DFT results

Calculations on La6IrAg2 in P21/c with DFT (r2SCAN) yield an Ag 4d electron count per atom (filled states) of 9.7 and a barycentre of the filled part of the Ag 4d band referenced to the Fermi energy of -5.27 eV.

With DFT (r2SCAN), we obtain for LiBiSe2 in R-3m, rhombohedral a Bi 6s electron count per atom (filled states) of 2.0, an occupied Bi 6s band centre relative to the VBM of -10.17 eV, a Bi 6p electron count per atom (filled states) of 2.3, a Se 4p electron count per atom (filled states) of 4.8 and an occupied Se 4p band centre relative to the VBM of -2.14 eV.

With DFT (r2SCAN), we obtain for Cr2AlC MAX phase in P63/mmc a Cr 3d electron count per atom (filled states) of 5.1, a barycentre of the filled part of the Cr 3d band referenced to the Fermi energy of -2.60 eV, an Al 3p electron count per atom (filled states) of 2.2, a barycentre of the filled part of the Al 3p band referenced to the Fermi energy of -3.77 eV, a C 2p electron count per atom (filled states) of 3.2 and a barycentre of the filled part of the C 2p band referenced to the Fermi energy of -4.96 eV.

With DFT (r2SCAN), we obtain for Y2Rh5Zn5 in Pmmm, orthorhombic an Y 4d electron count per atom (filled states) of 2.1, a barycentre of the filled part of the Y 4d band referenced to the Fermi energy of -2.51 eV, a Rh 4d electron count per atom (filled states) of 8.6, a barycentre of the filled part of the Rh 4d band referenced to the Fermi energy of -2.21 eV, a Zn 3d electron count per atom (filled states) of 9.9 and a barycentre of the filled part of the Zn 3d band referenced to the Fermi energy of -7.27 eV.

Calculations on Zr2TiPd3 in Cmmm with DFT (r2SCAN) yield a Zr 4d electron count per atom (filled states) of 3.0, a barycentre of the filled part of the Zr 4d band referenced to the Fermi energy of -2.14 eV, a Ti 3d electron count per atom (filled states) of 2.7, a barycentre of the filled part of the Ti 3d band referenced to the Fermi energy of -2.39 eV, a Pd 4d electron count per atom (filled states) of 9.2 and a barycentre of the filled part of the Pd 4d band referenced to the Fermi energy of -3.90 eV.

Calculations on Ta2Nb2In in C2/m, monoclinic with DFT (r2SCAN) yield an In 5p electron count per atom (filled states) of 2.3 and a barycentre of the filled part of the In 5p band referenced to the Fermi energy of -3.03 eV.

With r²SCAN+U, we obtain for BaFe4InO7 in P2_1, monoclinic a Ba 5p electron count per atom (filled states) of 5.9, an occupied Ba 5p band centre relative to the VBM of -12.57 eV, a Fe 3d electron count per atom (filled states) of 6.1, an occupied Fe 3d band centre relative to the VBM of -4.23 eV, an In 5s electron count per atom (filled states) of 0.5 and an occupied In 5s band centre relative to the VBM of -6.56 eV.

Calculations on K3MnN3 in C2/m, monoclinic with DFT (r2SCAN) yield a K 3p electron count per atom (filled states) of 6.0, an occupied K 3p band centre relative to the VBM of -14.40 eV, a Mn 3d electron count per atom (filled states) of 5.1, an occupied Mn 3d band centre relative to the VBM of -3.64 eV, a N 2p electron count per atom (filled states) of 4.2 and an occupied N 2p band centre relative to the VBM of -2.53 eV.

Calculations on La6ScIn5 in P2/m with DFT (r2SCAN) yield a La 5d electron count per atom (filled states) of 2.2, a barycentre of the filled part of the La 5d band referenced to the Fermi energy of -1.51 eV, a La 4f electron count per atom (filled states) of 0.1, a barycentre of the filled part of the La 4f band referenced to the Fermi energy of -0.86 eV, a Sc 3d electron count per atom (filled states) of 1.5 and a barycentre of the filled part of the Sc 3d band referenced to the Fermi energy of -0.83 eV.

Calculations on Sc4Zn3Si in R-3m, rhombohedral with DFT (r2SCAN) yield a Sc 3d electron count per atom (filled states) of 2.1, a barycentre of the filled part of the Sc 3d band referenced to the Fermi energy of -1.77 eV, a Zn 3d electron count per atom (filled states) of 9.9, a barycentre of the filled part of the Zn 3d band referenced to the Fermi energy of -7.41 eV, a Si 3p electron count per atom (filled states) of 3.5 and a barycentre of the filled part of the Si 3p band referenced to the Fermi energy of -2.88 eV.

With r²SCAN+rVV10, we obtain for TlAgPuTe3 in Cmcm, orthorhombic a Tl 6s electron count per atom (filled states) of 1.9, an occupied Tl 6s band centre relative to the VBM of -4.63 eV, a Tl 6p electron count per atom (filled states) of 1.1, an Ag 4d electron count per atom (filled states) of 9.8, an occupied Ag 4d band centre relative to the VBM of -4.13 eV and a Pu 6d electron count per atom (filled states) of 2.5.

Calculations on Sr2Bi2Ti2OF2 in I4/mmm, tetragonal with DFT (r2SCAN) yield an O 2p electron count per atom (filled states) of 5.0, a barycentre of the filled part of the O 2p band referenced to the Fermi energy of -6.18 eV, a F 2p electron count per atom (filled states) of 5.8 and a barycentre of the filled part of the F 2p band referenced to the Fermi energy of -7.17 eV.

Calculations on Fe2Co4Zn2C in I4/mmm, tetragonal with DFT (r2SCAN) yield a Fe 3d electron count per atom (filled states) of 6.6, a barycentre of the filled part of the Fe 3d band referenced to the Fermi energy of -3.26 eV, a Co 3d electron count per atom (filled states) of 7.9, a barycentre of the filled part of the Co 3d band referenced to the Fermi energy of -2.23 eV, a Zn 3d electron count per atom (filled states) of 10 and a barycentre of the filled part of the Zn 3d band referenced to the Fermi energy of -7.23 eV.

With r²SCAN+rVV10, we obtain for CsAgAl2Cl8 in P-3, trigonal a Cs 5p electron count per atom (filled states) of 6.0, an occupied Cs 5p band centre relative to the VBM of -6.66 eV, an Ag 4d electron count per atom (filled states) of 9.9, an occupied Ag 4d band centre relative to the VBM of -1.30 eV, an Al 3p electron count per atom (filled states) of 1.5 and a Cl 3p electron count per atom (filled states) of 5.5.

With DFT (r2SCAN), we obtain for Pd8ZnIn2 in C2/m a Pd 4d electron count per atom (filled states) of 9.4, a barycentre of the filled part of the Pd 4d band referenced to the Fermi energy of -2.64 eV, a Zn 3d electron count per atom (filled states) of 10, a barycentre of the filled part of the Zn 3d band referenced to the Fermi energy of -7.03 eV, an In 5s electron count per atom (filled states) of 1.1 and a barycentre of the filled part of the In 5s band referenced to the Fermi energy of -6.43 eV.

Calculations on KSi2N3 in Cmc2_1, orthorhombic with DFT (r2SCAN) yield a K 3p electron count per atom (filled states) of 5.9, an occupied K 3p band centre relative to the VBM of -12.79 eV, a Si 3p electron count per atom (filled states) of 1.2, an occupied Si 3p band centre relative to the VBM of -5.30 eV, a N 2p electron count per atom (filled states) of 4.6 and an occupied N 2p band centre relative to the VBM of -3.66 eV.

Calculations on Nd3CoGaS7 in P6_3, hexagonal with DFT (r2SCAN) yield a Nd 5d electron count per atom (filled states) of 1.8, a Co 3d electron count per atom (filled states) of 7.4, an occupied Co 3d band centre relative to the VBM of -2.42 eV, a Ga 4s electron count per atom (filled states) of 0.9, an occupied Ga 4s band centre relative to the VBM of -7.89 eV and a Ga 4p electron count per atom (filled states) of 1.7.

With DFT (r2SCAN), we obtain for Ni5Pt6Ga in Cmmm, orthorhombic a Ni 3d electron count per atom (filled states) of 8.7, a barycentre of the filled part of the Ni 3d band referenced to the Fermi energy of -2.03 eV, a Pt 5d electron count per atom (filled states) of 9.0, a barycentre of the filled part of the Pt 5d band referenced to the Fermi energy of -3.72 eV, a Ga 4s electron count per atom (filled states) of 1.2 and a barycentre of the filled part of the Ga 4s band referenced to the Fermi energy of -7.69 eV.

Calculations on C4H6N2O3 in P2_12_12_1, orthorhombic with r²SCAN+rVV10 yield a N 2p electron count per atom (filled states) of 2.7 and an occupied N 2p band centre relative to the VBM of -5.08 eV.

Calculations on ordered Mg0.5Hg0.5Se in Pmn2_1, orthorhombic with r²SCAN+rVV10 yield a Hg 5d electron count per atom (filled states) of 10, an occupied Hg 5d band centre relative to the VBM of -6.35 eV, a Se 4p electron count per atom (filled states) of 5.2 and an occupied Se 4p band centre relative to the VBM of -2.18 eV.

With r²SCAN+rVV10, we obtain for RbIrH2Cl8 in P-1 a Cl 3p electron count per atom (filled states) of 5.3 and an occupied Cl 3p band centre relative to the VBM of -2.29 eV.

Calculations on Heusler Ni2HfAl in Fm-3m with DFT (r2SCAN) yield a Ni 3d electron count per atom (filled states) of 8.8, a barycentre of the filled part of the Ni 3d band referenced to the Fermi energy of -2.30 eV, a Hf 5d electron count per atom (filled states) of 3.2, a barycentre of the filled part of the Hf 5d band referenced to the Fermi energy of -3.09 eV, an Al 3p electron count per atom (filled states) of 2.6 and a barycentre of the filled part of the Al 3p band referenced to the Fermi energy of -3.49 eV.

Calculations on SrSc2S4 in Pnma, orthorhombic with DFT (r2SCAN) yield a Sc 3d electron count per atom (filled states) of 1.6, a S 3p electron count per atom (filled states) of 5.0 and an occupied S 3p band centre relative to the VBM of -2.12 eV.

Calculations on Ca4Ta2O9 in P2_1/c, monoclinic with DFT (r2SCAN) yield a Ta 5d electron count per atom (filled states) of 2.4, an occupied Ta 5d band centre relative to the VBM of -3.11 eV, an O 2p electron count per atom (filled states) of 5.1 and an occupied O 2p band centre relative to the VBM of -1.62 eV.